## LiReO$_{3}$(01-12) surface (R3c)
r²SCAN+rVV10 results
specific surface energy: 1.29 J m-2

## BeZnSi$_{2}$As$_{4}$(101) surface (I-4)
r2SCAN results
specific surface energy: 0.99 J m-2

## LaPd2Al2 (P4/nmm), (103) surface
r²SCAN+rVV10 results
specific surface energy: 1.42 J m-2

## stannite-type Cu$_{2}$HgGeTe$_{4}$(213) surface
r²SCAN+rVV10 results
specific surface energy: 0.50 J m-2

## Zr$_{2}$VAl$_{3}$(11-20) surface (R-3m)
PBEsol results
specific surface energy: 2.00 J m-2

## Sc$_{4}$NiGe$_{8}$(110) surface (Pmm2), without spin polarization
r2SCAN results
specific surface energy: 1.17 J m-2

## TaNi$_{6}$Ga(112) surface (P4/mmm), without spin polarization
PBEsol results
specific surface energy: 2.38 J m-2

## TmYPd(210) surface (Pnma)
r2SCAN results
specific surface energy: 1.13 J m-2

## Pd$_{4}$GaSi(010) surface (Pmc2$_{1}$)
r2SCAN results
specific surface energy: 1.40 J m-2

## GaAl31Sb16P16 (C2), (30-1) surface
r2SCAN results
specific surface energy: 0.98 J m-2

## NiRhBe$_{2}$(110) surface (Fm-3m), without spin polarization
r2SCAN results
specific surface energy: 2.64 J m-2

## Li$_{4}$PdSn(10-11) surface (P3m1)
r2SCAN results
specific surface energy: 0.69 J m-2